Simulation summary

thermal ALD of Rh on Rh(100) using CpRh(C2H4)2 followed by O3, doses: 10 Pa for 2 s then 100 Pa for 10 s, with 5 s purges by a mean-field microkinetic model on RPBE//rev-vdW-DF2 (worse than guessing on published processes) (remark: this model missed its lab check; the precursor already loosens a ligand as it lands; the model has no sink for the precursor's carbon, so any that stays limits growth; saturation is unsure, as dense layers rebuild the surface; no growth of Rh, with solid RhO2 favoured; that may be false, as this functional puts deposition too far uphill) => net Rh growth per cycle (100 °C) 0.00 atoms/nm²